Crystal & Space group & Functional & m$_e$* [m0] \\
\hline
Rb$_2$CaSe$_2$O$_8$ & #166 & vdW-DF-C09 & 0.49 \\